DFT results

Formula, Symmetry, Theory, Remark, Alloy formation enthalpy from the R3 parent compounds Li2CaMgCl6 and Li2CaMgBr6 [meV atom⁻¹]
Li2CaMgBr5Cl, P1, DFT-HSE06, doubtful: it includes the strain energy of another functional's geometry, 0.622
Li2CaMgBr4Cl2, P1, r2SCAN+D3(BJ), doubtful: it includes the strain energy of another functional's geometry, 4.929